{"compound": "low-cristobalite SiO2(101) carrying 4.9 single silanol (≡Si–OH) sites per nm²", "system": "etch step (*NH)SiF(CH3)2 + HF(g) + NH3(g) → *NH2 + NH3(g) + SiF2(CH3)2(g) (HF breaking the last Si-N back bond, with NH3 as the proton's relay), 1.63 nm² slab model", "method": "r²SCAN+rVV10", "slab HOMO energy vs. vacuum before the reaction step [eV]": -7.14, "lowest unoccupied level of the slab relative to the vacuum level before reaction [eV]": -1.13, "slab HOMO energy vs. vacuum after reaction, with any gas-phase product removed [eV]": -7.46, "lowest unoccupied eigenvalue of the reacted slab, referenced to the vacuum level, with no gas-phase products present [eV]": -1.41}